First-principles data

## Q³ α-cristobalite SiO2(101) surface (4.9 SiOH nm⁻²), band of the Si-O stretch of O bonded to Hf and Si (mixed with the Hf-O stretch of O bonded to Hf and Si; one mode per cell) at the reacting site after the step O-HfCl(OH)2* + H2O → O-Hf(OH)3* + HCl (earlier: HfCl4 binds at O-H and loses Cl as HCl, then H2O replaces the grafted group's Cl with OH, releasing HCl (twice)), 1.6 nm² surface cell
rev-vdW-DF2 results
remark: such values missed their lab check in r2SCAN+rVV10; the product may have lower forms
harm. freq.: 1017 1/cm